First-principles data

crystal	symmetry	case	functional	remark	result
Cd3F2Cl4	I4/mmm, no. 139	-	DFT (PBEsol)	-	static dielectric constant 13.2
ordered Ga0.6Al0.4P0.8As0.2 (11-20)	R3m, no. 160	t_film = 3.9 Å	DFT (PBE)	-	surface energy 0.59 J/m²
AuAlGa (110)	F-43m, no. 216	t_film = 8.5 Å	DFT (PBEsol)	-	density of states within about 0.2 eV of the Fermi level 0.445 states/eV per atom
Fe2CoNi (110)	P4/mmm, no. 123	t_film = 8.1 Å	DFT (PBE)	doubtful: it includes the strain energy of another functional's geometry	surface energy 2.10 J/m²